Relaxed structures from a DFT study of one Ar atom in amorphous As2Se3

They can include metastable forms, forms that only their symmetry keeps from distorting, and reference structures, such as a clean host or a free molecule. Many lattices were held, and may come from another functional. Learned potentials proposed many of the starting structures, and made any amorphous part.

A cell of the film with one added Ar (1 Ar, 42 As and 63 Se atoms), relaxed in r2SCAN+rVV10:
106
Lattice="14.4986 0.0658 0.3982 0.066 14.5726 -0.5141 0.3982 -0.5143 14.3585" pbc="T T T"
Se 5.779 7.018 0.044
Se 8.984 13.351 0.088
As 1.258 13.319 0.169
As 11.203 3.587 0.283
Se 3.852 5.636 0.344
Se 7.144 3.602 0.471
Ar 4.894 10.74 0.519
Se 0.579 11.051 0.863
Se 12.511 7.142 0.972
As 8.957 8.553 1.399
Se 10.506 10.376 1.433
Se 3.233 13.669 1.504
Se 10.231 1.821 1.599
As 14.414 5.796 1.566
Se 2.248 3.155 1.666
Se 13.361 3.545 1.865
As 4.518 4.002 1.923
As 7.981 12.654 2.164
As 8.28 2.87 2.521
Se 6.202 14.34 2.644
As 9.278 5.147 2.765
Se 7.102 9.273 2.798
Se 12.309 13.176 2.771
As 3.581 7.937 3.141
Se 3.15 10.367 3.429
As 14.38 12.091 3.368
Se 1.194 8.088 3.503
Se 9.336 14.013 3.672
Se 10.236 8.052 3.773
Se 14.465 6.107 3.941
As 2.098 -0.018 3.957
Se 7.309 5.703 3.986
As 2.078 3.505 4.09
Se 3.944 5.028 4.118
Se 11.031 4.682 4.362
Se 13.224 10.332 4.503
As 11.242 11.815 4.487
As 8.034 8.018 4.618
Se 3.621 1.726 4.659
Se 13.417 2.06 4.905
As 10.988 2.344 4.921
Se 3.286 13.197 5.069
As 7.196 -0.003 5.341
Se 4.571 7.938 5.364
As 4.409 10.33 5.474
Se 7.434 2.412 5.577
As 1.344 12.16 6.052
Se 7.874 11.185 6.36
Se 11.527 13.4 6.353
Se 2.303 5.93 6.952
Se 11.235 6.661 7.133
As 13.299 1.725 7.295
Se 14.261 8.591 7.342
Se 2.695 10.603 7.29
As 6.145 12.517 7.328
Se 11.003 2.428 7.383
As 1.794 3.638 7.436
Se 10.918 10.027 7.417
Se 8.194 5.086 7.532
Se 0.722 13.811 7.783
As 7.978 2.711 7.955
As 7.99 9.336 7.97
As 12.361 11.882 8.012
Se 13.927 3.915 8.148
As 0.629 6.871 8.432
Se 5.568 9.037 8.359
Se 7.582 14.159 8.406
Se 3.877 0.342 8.468
As 12.183 8.322 8.572
As 10.171 5.379 8.869
Se 5.934 3.052 9.121
As 2.577 13.442 9.274
As 5.753 11.153 9.47
Se 2.576 3.656 9.745
Se 1.944 8.292 9.867
Se 8.058 10.711 9.948
Se 11.269 12.818 9.944
As 5.684 0.799 9.991
Se 9.43 7.282 10.242
Se 14.561 11.108 10.309
As 0.761 2.401 10.648
Se 4.703 5.935 11.033
As 13.437 13.135 11.035
As 2.412 6.524 11.479
Se 1.795 0.384 11.589
Se 8.625 4.354 11.581
Se 12.165 5.177 11.848
As 4.558 13.584 11.769
Se 8.534 0.748 12.16
As 9.994 6.225 12.328
Se 12.45 8.709 12.284
As 5.364 7.74 12.499
Se 6.606 12.558 12.545
As 14.385 10.205 12.552
Se 1.092 3.566 12.739
Se 2.912 11.938 12.684
As 13.61 6.742 12.997
Se 12.626 1.398 13.227
As 9.278 2.749 13.198
Se 3.053 8.147 13.16
Se 13.229 12.196 13.275
Se 8.382 9.084 13.54
Se 4.849 1.004 13.555
As 10.169 10.627 13.596
As 7.093 0.103 14.073
As 14.762 1.721 14.363

A cell of the film with one added Ar (1 Ar, 42 As and 63 Se atoms), relaxed in r2SCAN+rVV10:
106
Lattice="14.4986 0.0658 0.3982 0.066 14.5726 -0.5141 0.3982 -0.5143 14.3585" pbc="T T T"
Ar 1.188 8.922 -0.169
Se 4.494 5.676 0.22
As 11.818 3.499 0.428
Se 7.721 3.216 0.516
Se 8.496 13.649 0.536
As 0.938 13.965 0.549
Se 12.373 7.076 0.911
As 8.778 8.606 1.288
Se 3.221 14.142 1.299
As 14.456 5.984 1.47
Se 0.27 11.794 1.466
Se 10.991 1.567 1.61
Se 2.658 3.403 1.572
Se 13.758 3.668 1.837
Se 10.03 10.569 1.779
As 4.914 4.177 2.034
Se 3.715 10.245 2.077
As 6.957 12.897 2.223
As 8.916 2.385 2.5
As 9.704 4.763 2.799
Se 6.796 8.435 2.788
As 3.371 7.953 2.893
Se 5.902 0.472 3.204
Se 11.472 13.237 3.2
Se 1.055 8.464 3.327
Se 10.16 7.841 3.712
As 5.431 10.388 3.729
As 2.178 3.708 3.948
Se 7.58 5.158 3.852
Se 14.482 6.442 3.854
As 13.76 12.712 3.881
As 2.195 -0.065 3.972
Se 4.113 5.131 4.206
Se 8.168 13.039 4.314
Se 11.18 4.532 4.685
As 8.076 7.448 4.658
Se 3.624 12.989 4.709
Se 13.088 10.609 4.852
As 10.873 11.626 4.93
Se 13.628 1.742 4.978
Se 3.338 1.798 4.965
Se 4.432 8.622 5.025
As 11.206 2.167 5.115
As 1.707 11.749 5.501
As 6.5 0.124 5.606
Se 7.707 2.195 5.74
Se 7.688 10.395 6.455
Se 11.106 13.329 6.657
Se 2.432 6.757 6.937
As 2.057 4.409 7.023
Se 0.738 13.428 6.994
As 6.019 11.928 7.179
Se 11.087 6.805 7.338
Se 2.882 10.724 7.348
As 13.801 2.132 7.351
Se 14.156 4.532 7.501
Se 11.415 2.385 7.559
Se 8.192 4.8 7.746
Se 14.162 8.854 7.816
Se 7.56 13.702 7.905
As 8.133 2.406 8.111
Se 10.771 10.073 8.139
Se 3.784 -0.072 8.332
As 12.217 12.025 8.34
As 7.849 8.926 8.417
Se 5.45 8.653 8.75
As 2.359 12.756 8.665
As 0.929 7.25 8.764
As 10.231 5.238 8.951
As 12.122 8.271 8.986
Se 5.95 2.463 9.128
Se 2.737 4.112 9.354
As 5.537 10.919 9.49
As 5.731 0.147 9.784
Se 2.366 8.677 10.08
Se 7.836 10.623 10.124
Se 11.313 13.446 10.072
As 0.786 3.166 10.3
Se 9.305 6.89 10.521
Se 14.047 11.024 10.667
Se 5.125 5.779 10.827
Se 1.558 0.916 10.904
As 13.351 13.266 11.39
Se 8.869 3.625 11.518
As 3.185 6.955 11.636
As 4.003 13.572 11.678
Se 12.245 5.17 11.779
As 6.488 7.419 12.023
Se 8.226 0.186 12.146
As 9.942 5.582 12.446
Se 1.364 3.933 12.512
Se 11.787 8.793 12.607
Se 1.905 12.707 12.678
Se 4.533 8.617 12.76
Se 5.843 12.444 12.78
Se 4.55 1.168 12.985
Se 13.054 1.579 12.974
As 13.337 6.963 12.95
As 13.684 10.331 12.958
As 0.907 1.616 13.147
As 9.564 1.954 13.101
Se 12.661 12.424 13.571
As 6.581 0.076 13.957
Se 7.028 6.056 14.011
As 9.657 10.976 14.003
Se 7.745 9.518 14.096

A cell of the film with one added Ar (1 Ar, 42 As and 63 Se atoms), relaxed in r2SCAN+rVV10:
106
Lattice="14.4986 0.0658 0.3982 0.066 14.5726 -0.5141 0.3982 -0.5143 14.3585" pbc="T T T"
Ar 2.295 4.19 0.146
Se 5.056 5.492 0.149
As 11.639 3.472 0.261
Se 12.011 7.141 0.6
As 0.694 14.241 0.57
Se 8.496 13.687 0.689
Se 7.821 3.288 1.03
As 14.174 6.215 1
As 8.912 8.757 1.299
Se 13.686 3.849 1.45
Se 4.277 10.399 1.615
Se 0.465 12.07 1.62
Se 11.107 1.577 1.655
Se 10.276 10.658 1.746
Se 2.868 0.202 1.901
Se 4.81 2.862 2.178
As 3.399 8.23 2.256
Se 1.034 8.814 2.342
As 5.447 5.159 2.539
As 7.379 12.668 2.556
As 9.229 2.454 2.867
As 10.115 4.84 3.042
Se 7.104 8.44 3.028
As 2.652 3.134 3.207
Se 5.857 -0.003 3.285
Se 14.471 6.86 3.305
Se 11.599 13.328 3.363
As 2.156 14.397 3.643
Se 10.65 8.007 3.739
As 5.542 10.347 3.674
Se 3.348 5.408 3.814
As 13.819 12.717 4.103
Se 11.924 4.652 4.623
Se 8.319 5.265 4.562
Se 4.043 8.723 4.606
Se 3.622 12.785 4.632
Se 8.476 13.414 4.587
Se 13.852 1.577 4.677
Se 13.085 10.507 4.764
As 8.687 7.664 4.891
As 10.911 11.593 4.957
Se 3.117 1.758 5.208
As 11.619 2.355 5.227
As 1.722 11.544 5.507
As 6.365 0.029 5.705
Se 6.969 2.37 5.763
Se 0.49 4.458 6.233
Se 7.593 10.394 6.473
Se 11.186 13.17 6.806
As 14.534 2.159 6.948
As 2.804 4.534 6.863
Se 0.745 13.218 7.008
Se 2.669 6.924 7.178
As 6.047 12.026 7.219
Se 2.981 10.6 7.335
Se 10.738 6.501 7.443
Se 12.207 2.46 7.579
Se 13.994 8.409 7.747
As 7.827 2.544 8.014
Se 7.488 4.939 8.045
Se 10.718 9.82 7.988
Se 7.601 13.783 8.002
Se 3.836 -0.173 8.34
As 7.803 8.982 8.479
As 12.141 11.738 8.468
As 2.421 12.631 8.649
As 0.817 6.849 8.706
Se 5.388 8.78 8.894
As 11.944 7.981 8.952
Se 2.744 3.951 9.25
As 9.599 5.266 9.171
Se 5.948 2.389 9.506
As 5.587 11.056 9.564
As 0.649 2.951 9.678
As 5.71 0.036 9.902
Se 7.896 10.721 10.137
Se 1.809 8.4 10.3
Se 11.065 12.842 10.327
Se 1.329 0.8 10.637
Se 8.823 7.012 10.696
Se 14.287 10.997 10.733
Se 4.732 5.927 11.128
As 13.229 13.125 11.393
Se 11.759 5.164 11.606
As 3.923 13.472 11.766
Se 8.345 3.783 11.936
Se 0.68 3.907 11.894
As 2.589 6.759 11.917
As 5.766 7.854 12.156
Se 11.699 8.95 12.335
Se 8.157 0.269 12.428
As 9.594 5.74 12.62
As 13.015 6.926 12.644
Se 12.663 1.415 12.802
As 0.533 1.646 12.778
Se 1.788 12.834 12.781
As 13.767 10.149 12.924
Se 4.429 1.087 13.02
Se 5.773 12.44 12.972
Se 3.656 8.505 13.211
As 9.364 2.148 13.362
Se 12.869 12.288 13.647
Se 6.923 6.709 13.993
As 9.838 11.15 14.034
As 6.424 0.086 14.13
Se 7.966 9.617 14.117

A cell of the film (42 As and 63 Se atoms), relaxed in r2SCAN+rVV10:
105
Lattice="14.4986 0.0658 0.3982 0.066 14.5726 -0.5141 0.3982 -0.5143 14.3585" pbc="T T T"
Se 4.456 5.519 0.197
As 11.85 3.487 0.428
Se 8.564 13.618 0.544
As 0.992 13.873 0.519
Se 7.752 3.257 0.575
Se 12.477 7.064 0.884
As 8.842 8.583 1.339
Se 3.267 14.08 1.284
As 14.556 5.937 1.361
Se 0.361 11.651 1.35
Se 11.01 1.571 1.627
Se 2.694 3.3 1.555
Se 13.804 3.647 1.82
Se 10.134 10.518 1.813
Se 3.965 10.308 1.852
As 4.933 4.116 2.061
As 7.064 12.878 2.266
As 8.956 2.403 2.545
As 3.499 8.043 2.663
Se 1.147 8.556 2.791
As 9.773 4.763 2.865
Se 6.875 8.48 2.874
Se 5.95 0.43 3.213
Se 11.593 13.194 3.151
Se 0.164 6.477 3.301
As 5.471 10.463 3.706
Se 10.26 7.856 3.802
As 13.873 12.588 3.779
As 2.216 -0.073 3.94
As 2.176 3.698 3.913
Se 7.634 5.201 3.872
Se 4.075 5.166 4.156
Se 8.276 13.09 4.352
As 8.17 7.468 4.726
Se 3.632 12.982 4.698
Se 11.226 4.498 4.765
Se 13.147 10.538 4.809
Se 3.35 1.8 4.939
Se 4.291 8.745 4.903
As 10.954 11.618 4.905
Se 13.616 1.658 5.108
As 11.204 2.139 5.223
As 1.722 11.733 5.505
As 6.541 0.123 5.624
Se 7.666 2.242 5.768
Se 7.631 10.397 6.487
Se 11.171 13.338 6.623
As 1.99 4.448 6.948
Se 2.422 6.793 6.933
Se 0.745 13.426 6.985
As 6.007 11.973 7.205
As 13.785 2.196 7.447
Se 14.094 4.607 7.44
Se 10.963 6.814 7.393
Se 2.911 10.734 7.351
Se 11.395 2.384 7.668
Se 14.087 8.797 7.745
Se 8.072 4.873 7.793
Se 7.576 13.734 7.931
Se 10.743 10.09 8.043
As 8.092 2.478 8.141
Se 3.806 -0.063 8.325
As 12.188 12.021 8.354
As 7.806 8.957 8.473
As 0.858 7.229 8.719
As 2.37 12.773 8.657
Se 5.405 8.697 8.854
As 12.06 8.303 8.969
As 10.072 5.324 9.055
Se 5.925 2.492 9.179
Se 2.667 4.07 9.269
As 5.531 10.982 9.535
As 5.734 0.166 9.8
Se 2.202 8.682 10.101
As 0.739 3.096 10.238
Se 7.83 10.68 10.152
Se 11.222 13.308 10.154
Se 9.163 6.982 10.633
Se 14.12 11.019 10.61
Se 1.569 0.883 10.882
Se 4.828 5.799 10.977
As 13.341 13.218 11.359
Se 8.762 3.715 11.614
As 2.804 6.92 11.68
As 4.067 13.586 11.671
Se 12.145 5.182 11.771
Se 8.257 0.238 12.182
As 6.081 7.517 12.153
Se 1.3 3.894 12.449
As 9.876 5.661 12.525
Se 11.924 8.811 12.615
Se 1.96 12.719 12.619
Se 5.894 12.467 12.8
As 13.381 6.908 12.913
As 13.885 10.26 12.902
Se 4.585 1.185 13.012
Se 13.038 1.526 12.98
Se 4.021 8.498 13.036
As 0.898 1.578 13.12
As 9.567 2.032 13.127
Se 12.855 12.34 13.577
As 6.611 0.102 13.986
Se 6.874 6.171 14.036
Se 7.93 9.441 14.039
As 9.797 10.956 14.037

A cell of the film with one added Ar (1 Ar, 42 As and 63 Se atoms), relaxed in r2SCAN+rVV10:
106
Lattice="14.1079 -0.1771 -0.0477 -0.1862 14.6482 0.2747 -0.0532 0.2652 14.6009" pbc="T T T"
As 3.12 11.652 0.472
As 9.672 6.263 0.78
Se 4.77 9.916 0.805
Se 0.165 6.208 0.868
As 10.655 12.484 0.92
Ar 7.426 3.516 1.021
Se 2.401 6.972 1.015
Se 8.691 0.425 1.292
Se 2.554 0.417 1.46
As 4.579 1.772 1.47
As 12.429 0.687 1.55
Se 12.441 11.079 1.718
Se 10.435 8.236 1.88
As 0.167 12.868 2.05
Se 3.816 4 2.081
Se 6.43 6.522 2.118
Se 8.734 11.42 2.133
Se 5.49 13.314 2.173
Se 1.709 11.009 2.343
Se 13.587 2.435 2.736
As 10.387 1.429 2.784
As 7.715 13.537 3.167
As 6.985 8.515 3.332
As 12.055 7.436 3.526
Se 11.134 5.213 3.655
As 7.637 5.263 3.886
Se 4.766 9.495 3.894
As 1.058 1.207 3.98
As 4.152 13.448 4.189
Se -0.112 13.626 4.349
Se 4.245 1.24 4.414
Se 3.196 6.74 4.638
Se 10.24 14.393 4.729
As 1.898 4.712 5.043
As 6.554 1.734 5.141
Se 13.862 10.257 5.163
Se 6.044 4.111 5.314
Se 7.392 7.195 5.308
Se 10.903 8.646 5.279
As 12.227 4.454 5.698
Se 5.868 12.884 5.771
Se 0.047 6.079 5.873
As 2.028 10.619 6.035
Se 9.426 2.712 6.1
Se 0.138 1.799 6.172
Se 5.083 9.413 6.2
As 12.936 8.607 6.617
As 10.892 0.935 6.767
As 3.755 7.462 6.883
Se 3.009 4.079 7.06
As 10.981 11.566 7.346
Se 11.041 5.762 7.357
As 4.548 14.071 7.441
Se 6.269 1.296 7.526
As 2.14 1.838 7.491
Se 8.627 10.884 7.474
Se 1.586 12.444 7.593
Se 1.912 8.874 7.686
As 9.719 3.945 8.219
Se 9.091 14.232 8.233
Se 12.091 9.823 8.543
Se 6.524 8.433 8.703
As 8.931 8.824 8.678
As 13.777 4.037 8.949
Se 11.304 2.41 9.117
Se 5.045 12.52 9.228
As 10.614 12.791 9.449
Se 12.694 14.064 9.441
Se 1.215 6.119 9.49
Se 1.12 2.321 9.597
As 2.763 11.746 9.568
Se 6.201 4.459 10.24
Se 9.421 6.239 10.531
Se 3.931 7.385 10.515
As 8.577 1.821 10.563
Se 1.933 13.758 10.684
Se 6.392 0.688 10.791
Se 8.998 9.869 10.881
As 6.21 8.073 11.034
As 13.84 12.65 11.014
Se 12.816 4.365 11.131
As 4.18 5.143 11.415
As 7.465 13.38 11.586
As 0.652 5.919 11.792
As 7.742 5.214 11.942
Se 13.797 7.937 11.897
Se 5.568 10.232 11.91
Se 9.493 14.657 11.976
As 10.081 8.034 12.076
As 13.104 1.28 12.331
Se 8.824 3.166 12.543
Se 1.08 2.481 13.075
Se 13.319 13.6 13.22
As 3.884 9.108 13.323
Se 2.011 10.641 13.277
Se 9.964 11.545 13.516
As 2.519 0.646 13.582
Se 4.462 2.06 13.582
Se 5.12 5.764 13.565
Se 8.373 7.879 13.787
Se 6.586 13.248 13.852
Se 11.519 5.905 13.988
As 12.919 7.889 14.129
Se 11.666 2.022 14.15
As 7.654 11.168 14.394
As 2.992 5.127 14.591

A cell of the film with one added Ar (1 Ar, 42 As and 63 Se atoms), relaxed in r2SCAN+rVV10:
106
Lattice="14.1079 -0.1771 -0.0477 -0.1862 14.6482 0.2747 -0.0532 0.2652 14.6009" pbc="T T T"
As 2.993 4.782 0.101
As 2.993 11.656 0.418
Se 4.667 9.93 0.667
As 9.666 6.268 0.834
Se 0.098 6.142 0.907
As 10.638 12.536 1.004
Se 2.341 6.876 1.127
Se 8.384 0.684 1.262
As 12.302 0.794 1.307
Se 2.524 0.476 1.356
As 4.647 1.672 1.483
Se 12.385 11.094 1.784
Se 10.489 8.238 1.933
Se 6.334 6.356 1.959
Se 3.943 3.929 2.114
As 0.121 12.866 2.056
Se 8.658 11.572 2.166
Se 5.439 13.273 2.158
Se 1.659 11.009 2.339
As 10.273 1.61 2.542
Se 13.464 2.426 2.641
As 6.996 8.394 3.067
As 7.69 13.717 3.194
As 7.636 5.108 3.641
Se 11.124 5.2 3.646
As 12.099 7.405 3.579
As 0.985 1.223 3.844
Se 4.835 9.399 3.787
As 4.091 13.383 4.149
Se -0.139 13.645 4.333
Se 4.178 1.164 4.421
Se 10.252 14.478 4.362
Se 3.095 6.753 4.575
As 6.521 1.686 5.021
As 1.792 4.727 4.961
Se 7.59 7.103 5.013
Se 6.12 4.078 5.219
Se 13.928 10.244 5.246
Se 10.995 8.565 5.399
As 12.103 4.421 5.722
Se 5.751 12.795 5.792
Se 0.044 1.887 5.999
Se 9.448 2.548 5.981
Se -0.048 6.033 5.951
As 2.139 10.565 6.006
Se 5.214 9.249 6.081
As 13.039 8.582 6.721
As 10.91 0.831 6.815
As 3.803 7.372 6.805
Se 3.015 4.017 6.878
As 2.003 1.845 7.344
Se 10.769 5.682 7.329
Se 6.395 1.304 7.399
As 4.565 14.172 7.429
Se 8.619 10.73 7.488
As 10.96 11.456 7.457
Se 1.771 12.44 7.524
Se 2.075 8.867 7.703
As 9.52 3.768 8.114
Se 9.069 14.113 8.191
Se 6.507 8.263 8.656
Se 12.101 9.734 8.652
As 13.528 4.086 8.799
As 8.899 8.717 8.752
Se 11.175 2.249 8.964
Se 0.862 2.371 9.37
Se 0.955 6.156 9.359
Se 5.127 12.895 9.392
Se 12.689 13.922 9.44
As 2.92 11.813 9.543
As 10.572 12.725 9.506
Ar 4.097 1.783 10.097
Se 3.835 7.223 10.427
Se 6.285 4.476 10.451
Se 1.879 13.711 10.652
Se 9.367 6.084 10.767
Se 7.254 1.214 10.898
Se 8.869 9.783 10.939
As 6.063 8.033 10.989
Se 12.711 4.252 11.073
As 13.837 12.551 11.068
As 4.148 5.055 11.465
As 9.245 2.344 11.681
As 0.561 5.804 11.686
As 8.014 13.728 11.733
Se 5.344 10.201 11.768
Se 13.769 7.835 11.909
As 10.074 8.01 12.127
As 13.366 1.254 12.157
As 7.574 5.446 12.262
Se 10.027 0.226 12.538
Se 1.387 2.428 12.801
As 3.706 9.107 13.238
Se 1.819 10.636 13.27
Se 13.493 13.621 13.259
As 2.737 0.602 13.498
Se 4.699 1.997 13.616
Se 8.381 3.589 13.611
Se 4.982 5.828 13.603
Se 9.964 11.589 13.585
Se 6.572 13.303 13.691
Se 12.033 2.342 13.894
Se 8.405 7.97 13.87
Se 11.479 5.924 14.006
As 12.932 7.864 14.168
As 7.631 11.301 14.397

A cell of the film with one added Ar (1 Ar, 42 As and 63 Se atoms), relaxed in r2SCAN+rVV10:
106
Lattice="14.1079 -0.1771 -0.0477 -0.1862 14.6482 0.2747 -0.0532 0.2652 14.6009" pbc="T T T"
As 2.878 4.732 0.107
As 2.934 11.61 0.468
Se 4.497 9.787 0.732
Se -0.034 6.09 0.805
As 9.69 6.297 0.771
As 10.644 12.573 1.022
Se 2.205 6.761 1.233
Se 8.465 0.656 1.328
Se 2.538 0.435 1.414
As 4.651 1.647 1.423
As 12.347 0.793 1.464
Se 6.192 6.254 1.782
Se 10.602 8.23 1.86
Se 12.381 11.153 1.851
Se 3.933 3.883 2.073
As 0.124 12.915 2.135
Se 8.706 11.573 2.221
Se 5.465 13.212 2.185
Se 1.632 11.039 2.425
As 10.302 1.558 2.707
As 6.982 8.333 2.736
Se 13.527 2.454 2.765
As 7.665 13.689 3.229
As 7.627 5.01 3.323
As 12.164 7.37 3.547
Se 11.153 5.19 3.674
Se 4.934 9.349 3.698
As 1.054 1.24 3.957
As 4.114 13.341 4.186
Se 4.257 1.129 4.392
Se -0.101 13.675 4.426
Se 10.246 14.413 4.519
Se 3.224 6.745 4.559
Se 7.845 7.075 4.578
As 6.596 1.647 4.978
Se 6.121 4.021 4.955
As 1.936 4.716 4.973
Se 11.087 8.574 5.365
Se -0.083 10.43 5.35
As 12.248 4.406 5.708
Se 5.762 12.763 5.843
Se 0.078 6.04 5.883
Se 5.471 9.106 5.98
As 2.245 10.603 6.034
Se 9.541 2.62 6.063
Se 0.202 1.836 6.171
As 13.09 8.572 6.734
As 10.979 0.834 6.772
As 3.973 7.362 6.778
Se 3.148 4.087 6.927
Se 6.434 1.359 7.381
As 2.225 1.888 7.445
Se 11.04 5.66 7.404
Se 8.665 10.912 7.392
As 4.597 14.227 7.436
As 11.037 11.486 7.476
Se 1.829 12.449 7.581
Ar 7.128 5.91 7.666
Se 2.272 8.888 7.7
As 9.783 3.762 8.231
Se 9.159 14.204 8.283
Se 12.039 9.674 8.648
As 8.591 8.936 8.728
As 13.701 3.989 8.842
Se 6.162 9.221 8.796
Se 11.404 2.2 9.013
Se 0.942 6.226 9.301
Se 5.147 13.019 9.45
Se 12.801 13.935 9.445
Se 1.202 2.41 9.534
As 10.664 12.775 9.536
As 2.997 11.845 9.598
Se 3.749 7.19 10.313
Se 6.087 4.291 10.499
Se 9.188 6.086 10.655
Se 1.974 13.742 10.724
Se 6.875 1.004 10.881
As 5.909 8.099 10.905
Se 8.875 9.886 10.951
Se 12.775 4.274 11.053
As -0.194 12.752 11.148
As 3.967 5.032 11.411
As 8.887 2.241 11.45
As 0.591 5.898 11.632
As 7.83 13.604 11.707
Se 13.746 7.904 11.843
As 10.009 7.971 11.995
Se 5.204 10.104 12.012
As 7.435 5.397 12.196
As 13.218 1.257 12.251
Se 9.84 0.217 12.366
Se 1.223 2.431 12.925
As 3.47 9.01 13.317
Se 13.398 13.605 13.278
Se 1.64 10.617 13.383
As 2.591 0.584 13.543
Se 8.316 3.531 13.454
Se 4.809 5.825 13.533
Se 4.565 1.966 13.555
Se 9.947 11.584 13.631
Se 8.405 7.971 13.804
Se 6.539 13.223 13.766
Se 11.441 5.931 13.88
Se 11.876 2.245 14.041
As 12.881 7.888 14.09
As 7.657 11.249 14.495

A cell of the film with one added Ar (1 Ar, 42 As and 63 Se atoms), relaxed in r2SCAN+rVV10:
106
Lattice="14.1079 -0.1771 -0.0477 -0.1862 14.6482 0.2747 -0.0532 0.2652 14.6009" pbc="T T T"
As 2.885 11.74 0.377
As 9.67 6.159 0.841
Se 4.489 9.978 0.764
As 10.383 12.588 1.042
Se 0.204 6.011 1.08
Se 2.389 6.905 1.072
Se 8.304 0.712 1.241
Se 2.413 0.561 1.345
As 12.225 0.755 1.361
As 4.575 1.698 1.492
Se 12.201 11.179 1.732
Se 10.443 8.172 1.894
Se 6.374 6.394 1.985
As -0.05 12.935 2.033
Se 3.98 3.983 2.1
Se 1.468 11.038 2.211
Se 5.287 13.328 2.188
Se 8.462 11.63 2.291
As 10.188 1.601 2.562
Se 13.358 2.398 2.735
As 7.065 8.403 3.127
As 7.542 13.821 3.234
As 12.06 7.431 3.577
As 7.647 5.112 3.672
Se 11.119 5.221 3.706
Se 4.914 9.443 3.844
As 0.919 1.2 3.89
As 3.966 13.465 4.184
Se 13.884 13.452 4.308
Se 10.108 14.458 4.379
Se 4.135 1.25 4.457
Se 3.193 6.8 4.563
As 1.884 4.771 4.942
As 6.495 1.704 5.046
Se 7.598 7.086 5.071
Se 6.12 4.098 5.247
Se -0.144 10.42 5.258
Se 10.97 8.661 5.364
As 12.234 4.447 5.723
Se 5.681 12.824 5.747
Se 0.042 6.097 5.885
Se 9.505 2.599 6.006
As 2.165 10.545 6
Se 0.135 1.862 6.108
Se 5.278 9.283 6.136
As 13.016 8.613 6.679
As 10.942 0.864 6.83
As 3.864 7.39 6.812
Se 3.039 4.124 6.925
As 2.194 1.873 7.329
Se 6.429 1.3 7.434
Se 10.978 5.711 7.373
As 11.027 11.559 7.474
Se 1.825 12.412 7.534
As 4.611 14.145 7.479
Se 8.685 10.845 7.628
Se 2.092 8.844 7.689
As 9.687 3.824 8.13
Se 9.143 14.195 8.352
Se 12.184 9.814 8.618
Se 6.592 8.327 8.704
As 9.001 8.737 8.724
Se 11.363 2.285 8.916
As 13.851 4.032 8.852
Se 5.281 12.653 9.26
Se 12.838 14.091 9.342
Se 1.258 2.358 9.478
Se 1.147 6.159 9.501
As 3.009 11.817 9.558
As 10.749 12.824 9.553
Se 6.169 4.378 10.329
Se 3.945 7.348 10.447
Se 2.189 13.912 10.508
Se 9.381 5.965 10.646
Se 6.66 0.865 10.821
As 0.029 12.937 10.933
Se 12.792 4.233 11.015
As 6.203 8.068 11.039
Se 9.047 9.675 10.957
As 8.708 2.091 11.277
As 4.13 5.132 11.421
As 7.614 13.486 11.738
As 0.67 5.668 11.793
Se 5.549 10.239 11.903
As 13.329 1.283 12.146
As 7.544 5.33 12.093
Se 13.933 7.678 12.087
As 10.145 7.794 12.09
Se 9.69 0.109 12.248
Ar 12.387 10.495 12.412
Se 1.3 2.51 12.85
Se 1.904 10.744 13.098
Se 13.598 13.641 13.12
As 3.751 9.183 13.239
Se 8.308 3.377 13.301
As 2.671 0.668 13.495
Se 4.639 2.058 13.623
Se 5.05 5.85 13.56
Se 9.63 11.563 13.702
Se 8.448 7.801 13.805
Se 6.319 13.275 13.812
Se 11.865 2.157 13.892
Se 11.522 5.729 14.091
As 12.982 7.646 14.301
As 7.344 11.253 14.57
As 3.014 5.071 14.659
